DFT results

| compound | space group | functional | modulus of rigidity [GPa] | E-modulus [GPa] |
|---|---|---|---|---|
| In7CoAs8S32 | I-4 | r2SCAN+rVV10 | 12 | 32 |
| HfNdSbO6 | P312 | r²SCAN | 66 | 173 |